DFT results

When the 119Sn Mössbauer spectrum of V6AlSn (space group Pm-3) is calculated with r²SCAN, the δ(Sn) relative to CaSnO₃ or SnO₂ is 1.48 mm/s, the Sn Mössbauer ΔEQ is -0.09 mm/s, the Vzz(Sn) is 1.12 ×10²¹ V/m² and the EFG asymmetry (Sn) is 0.00.
When the 119Sn Mössbauer spectrum of LiTlSnS2 (space group C2/m) is calculated with r2SCAN+rVV10, the δ(Sn) relative to CaSnO₃ or SnO₂ is 2.74 mm/s, the Sn Mössbauer ΔEQ is 1.27 mm/s, the Vzz(Sn) is -15.3 ×10²¹ V/m² and the EFG asymmetry (Sn) is 0.16.
When the 119Sn Mössbauer spectrum of SnTi₂V (space group Ama2) is calculated with r²SCAN, the δ(Sn) relative to CaSnO₃ or SnO₂ is 1.48 mm/s, the Sn Mössbauer ΔEQ is -0.22 mm/s, the Vzz(Sn) is 2.67 ×10²¹ V/m² and the EFG asymmetry (Sn) is 0.05.
When the 119Sn Mössbauer spectrum of Al₂Se₄Sn (space group I4/m) is calculated with r2SCAN+rVV10, the δ(Sn) relative to CaSnO₃ or SnO₂ is 3.98 mm/s, the Sn Mössbauer ΔEQ is -2.56 mm/s, the Vzz(Sn) is 30.9 ×10²¹ V/m² and the EFG asymmetry (Sn) is 0.00.
When the 119Sn Mössbauer spectrum of NiRh₄SnZn₂ (space group P4/mmm) is calculated with r²SCAN, the δ(Sn) relative to CaSnO₃ or SnO₂ is 1.27 mm/s, the Sn Mössbauer ΔEQ is -0.05 mm/s, the Vzz(Sn) is 0.59 ×10²¹ V/m² and the EFG asymmetry (Sn) is 0.00.
We ran r²SCAN on the 119Sn Mössbauer spectrum of AsSc₅Sn₃ (space group P6₃/mcm) and found that its δ(Sn) relative to CaSnO₃ or SnO₂ is 1.83 mm/s, its Sn Mössbauer ΔEQ is -1.02 mm/s, its Vzz(Sn) is 12.0 ×10²¹ V/m² and its EFG asymmetry (Sn) is 0.41.
We ran r2SCAN+rVV10 on the 119Sn Mössbauer spectrum of Er₃K₃S₈Sn (space group R-3m) and found that its δ(Sn) relative to CaSnO₃ or SnO₂ is 1.07 mm/s, its Sn Mössbauer ΔEQ is 0.07 mm/s, its Vzz(Sn) is -0.84 ×10²¹ V/m² and its EFG asymmetry (Sn) is 0.00.
We ran r²SCAN on the 119Sn Mössbauer spectrum of Cs3Cd2SnF9 (space group P-3m1) and found that its δ(Sn) relative to CaSnO₃ or SnO₂ is 4.46 mm/s, its Sn Mössbauer ΔEQ is 0.03 mm/s, its Vzz(Sn) is -0.33 ×10²¹ V/m² and its EFG asymmetry (Sn) is 0.00.
When the 119Sn Mössbauer spectrum of K2ThSnS4 (space group P2/m) is calculated with r2SCAN+rVV10, the δ(Sn) relative to CaSnO₃ or SnO₂ is 4.01 mm/s, the Sn Mössbauer ΔEQ is -0.22 mm/s, the Vzz(Sn) is 2.63 ×10²¹ V/m² and the EFG asymmetry (Sn) is 0.30.
When the 119Sn Mössbauer spectrum of ordered Pt₂Sn₀.₅Si₀.₅ (space group R-3m) is calculated with r²SCAN, the δ(Sn) relative to CaSnO₃ or SnO₂ is 1.67 mm/s, the Sn Mössbauer ΔEQ is -1.53 mm/s, the Vzz(Sn) is 18.5 ×10²¹ V/m² and the EFG asymmetry (Sn) is 0.00.
We ran r2SCAN+rVV10 on the 119Sn Mössbauer spectrum of Y6SnGe2Se3 (space group C2/m) and found that its δ(Sn) relative to CaSnO₃ or SnO₂ is 1.96 mm/s, its Sn Mössbauer ΔEQ is -0.58 mm/s, its Vzz(Sn) is 6.92 ×10²¹ V/m² and its EFG asymmetry (Sn) is 0.28.
When the 119Sn Mössbauer spectrum of PbSnY (space group Cmcm) is calculated with r²SCAN, the δ(Sn) relative to CaSnO₃ or SnO₂ is 2.15 mm/s, the Sn Mössbauer ΔEQ is -1.65 mm/s, the Vzz(Sn) is 17.8 ×10²¹ V/m² and the EFG asymmetry (Sn) is 0.87.
When the 119Sn Mössbauer spectrum of HgK₂S₄Sn (space group C2) is calculated with r2SCAN+rVV10, the δ(Sn) relative to CaSnO₃ or SnO₂ is 1.33 mm/s, the Sn Mössbauer ΔEQ is 0.92 mm/s, the Vzz(Sn) is -11.0 ×10²¹ V/m² and the EFG asymmetry (Sn) is 0.25.
When the 119Sn Mössbauer spectrum of HfSnTi₂ (space group Cmcm) is calculated with r²SCAN, the δ(Sn) relative to CaSnO₃ or SnO₂ is 1.63 mm/s, the Sn Mössbauer ΔEQ is 0.07 mm/s, the Vzz(Sn) is -0.86 ×10²¹ V/m² and the EFG asymmetry (Sn) is 0.11.
When the 119Sn Mössbauer spectrum of Rh2ZrSn (space group Pmmn) is calculated with r²SCAN, the δ(Sn) relative to CaSnO₃ or SnO₂ is 1.37 mm/s, the Sn Mössbauer ΔEQ is -0.03 mm/s, the Vzz(Sn) is 0.35 ×10²¹ V/m² and the EFG asymmetry (Sn) is 0.53.
When the 119Sn Mössbauer spectrum of Sb₃SnZr₅ (space group P6₃/mcm) is calculated with r²SCAN, the δ(Sn) relative to CaSnO₃ or SnO₂ is 1.87 mm/s, the Sn Mössbauer ΔEQ is -1.46 mm/s, the Vzz(Sn) is 17.6 ×10²¹ V/m² and the EFG asymmetry (Sn) is 0.00.
We ran r²SCAN on the 119Sn Mössbauer spectrum of MgScSn (space group Pnma) and found that its δ(Sn) relative to CaSnO₃ or SnO₂ is 1.78 mm/s, its Sn Mössbauer ΔEQ is -0.77 mm/s, its Vzz(Sn) is 9.22 ×10²¹ V/m² and its EFG asymmetry (Sn) is 0.13.
When the 119Sn Mössbauer spectrum of Ag₄SnZn₅ (space group Immm) is calculated with r²SCAN, the δ(Sn) relative to CaSnO₃ or SnO₂ is 2.26 mm/s, the Sn Mössbauer ΔEQ is 0.25 mm/s, the Vzz(Sn) is -2.99 ×10²¹ V/m² and the EFG asymmetry (Sn) is 0.00.
When the 119Sn Mössbauer spectrum of Sc₃Sn (space group I4/mmm) is calculated with r²SCAN, the δ(Sn) relative to CaSnO₃ or SnO₂ is 1.63 mm/s, the Sn Mössbauer ΔEQ is -0.61 mm/s, the Vzz(Sn) is 7.38 ×10²¹ V/m² and the EFG asymmetry (Sn) is 0.00.
When the 119Sn Mössbauer spectrum of CeSnTe₄Tl₂ (space group P2/m) is calculated with r2SCAN+rVV10, the δ(Sn) relative to CaSnO₃ or SnO₂ is 3.13 mm/s, the Sn Mössbauer ΔEQ is -0.31 mm/s, the Vzz(Sn) is 3.67 ×10²¹ V/m² and the EFG asymmetry (Sn) is 0.24.
We ran r2SCAN+rVV10 on the 119Sn Mössbauer spectrum of LiTl2SnBr5 (space group Cmc21) and found that its δ(Sn) relative to CaSnO₃ or SnO₂ is 4.06 mm/s, its Sn Mössbauer ΔEQ is 0.58 mm/s, its Vzz(Sn) is -6.81 ×10²¹ V/m² and its EFG asymmetry (Sn) is 0.34.
We ran r²SCAN on the 119Sn Mössbauer spectrum of AlSnV₄ (space group P4/mmm) and found that its δ(Sn) relative to CaSnO₃ or SnO₂ is 1.61 mm/s, its Sn Mössbauer ΔEQ is 1.03 mm/s, its Vzz(Sn) is -12.4 ×10²¹ V/m² and its EFG asymmetry (Sn) is 0.00.
When the 119Sn Mössbauer spectrum of Ga₂Mg₃Sn (space group P4/mmm) is calculated with r²SCAN, the δ(Sn) relative to CaSnO₃ or SnO₂ is 2.43 mm/s, the Sn Mössbauer ΔEQ is 0.68 mm/s, the Vzz(Sn) is -8.21 ×10²¹ V/m² and the EFG asymmetry (Sn) is 0.00.
We ran r2SCAN+rVV10 on the 119Sn Mössbauer spectrum of GeLa₄SnTe₂ (space group P2/m) and found that its δ(Sn) relative to CaSnO₃ or SnO₂ is 2.01 mm/s, its Sn Mössbauer ΔEQ is 0.21 mm/s, its Vzz(Sn) is -2.41 ×10²¹ V/m² and its EFG asymmetry (Sn) is 0.62.